Task: estimate the r2SCAN with semicore states result for a Zn atom (bonded to 4 O at 1.87 to 1.99 Å) in amorphous indium gallium zinc oxide with an atomic ratio of In:Ga:Zn = 1:3:6 (defect-free, quenched sample 8) (remark: such values missed their lab check; a learned potential made the glass; the sign means little, as η is near 1).
Answer: ⁶⁷Zn NMR quadrupolar coupling parameter C_Q 20.9 MHz

Q: What does LAK on r2SCAN geometries give for a Zn atom (bonded to 3 O; to 4 O without the defect; 1.93 Å from the defect) at an O vacancy (charge 0; the missing O was bonded to 4 Zn; nearest metals Zn at 1.7 Å, Zn at 1.8 Å, Zn at 1.9 Å, Zn at 2.1 Å and Zn at 3.2 Å) in amorphous In-Zn oxide (In:Zn = 1:5) (remark: such values missed their lab check; a learned potential made the glass; it may ionize in a larger cell)?
A: The ⁶⁷Zn NMR quadrupolar coupling parameter C_Q is 24.9 MHz.

Task: estimate the r²SCAN result for a Zn atom (bonded to 4 O; to 5 O without the defect; 1.95 Å from the defect) at an O vacancy (charge 0; the missing O was bonded to 1 Ga and 3 Zn; nearest metals Ga at 1.4 Å, Zn at 1.7 Å, Zn at 2.0 Å, Zn at 2.3 Å and Zn at 3.4 Å) in amorphous Ga-Zn mixed oxide with a molar Ga-to-Zn ratio of 1:5 (remark: such values missed their lab check; a learned potential made the glass).
Answer: ⁶⁷Zn NMR quadrupolar coupling parameter C_Q -31.6 MHz and electric-field-gradient (EFG) asymmetry η 0.40